{"compound": "FeSiB", "space_group": "#12", "method": "r2SCAN", "shear modulus [GPa]": 156, "Young's modulus of elasticity [GPa]": 376}
{"compound": "TiCoPtGa", "space_group": "F-43m", "method": "r2SCAN", "bulk modulus K [GPa]": 190}
{"compound": "PbO", "space_group": "#72", "lab value": "PbO (phase not stated): bulk modulus = 23.1 GPa", "method": "r2SCAN", "bulk modulus K [GPa]": 19}
{"compound": "RbAg2I3", "space_group": "Pnma", "method": "r2SCAN+rVV10", "V/N [Å³ per atom]": 36.9}
{"compound": "CaNb2Se4", "space_group": "Pbcm", "method": "r2SCAN+rVV10", "bulk modulus K [GPa]": 75}
{"compound": "HgBe2Te3", "space_group": "Imm2", "method": "r2SCAN+rVV10", "calculated bandgap energy [eV]": 1.42}
{"compound": "ThRh2As", "space_group": "Pnma", "method": "r2SCAN+rVV10", "calculated bandgap energy [eV]": 0.00}
{"compound": "AgMoO3", "space_group": "#216", "method": "r2SCAN", "net magnetic moment μ [μB/atom]": 0.10}
{"compound": "Cd2RuCl6", "space_group": "C2/m", "method": "r2SCAN+rVV10", "formation enthalpy [eV/atom]": -1.15}
{"compound": "Na2Ge2Se5", "space_group": "#33", "method": "r2SCAN", "optical dielectric constant calculated with r2SCAN": 5.68}
{"compound": "UZr3C4", "space_group": "#139", "method": "r2SCAN", "formation enthalpy [eV/atom]": -0.82}
{"compound": "Cs12HfSiTe2F16", "space_group": "#164", "method": "r2SCAN+rVV10", "bulk modulus K [GPa]": 25}